Computed values

Sn4ZrS10 (space group P-3m1) by GLLB-SC -> hole conductivity effective mass (directional harmonic mean) 1.156 mₑ
tin dioxide (SnO2), sheet by PBE -> hole conductivity effective mass (directional harmonic mean) 3.663 mₑ
zirconium titanate (ZrTiO4) (space group Cmmm), -1% (001) biaxial strain by vdW-DF-C09 -> hole conductivity effective mass (directional harmonic mean) 1.799 mₑ
defect chalcopyrite mercury gallium selenide, (110) plane strained biaxially by -3%, remaining dimensions unchanged by GLLB-SC -> hole conductivity effective mass (directional harmonic mean) 0.277 mₑ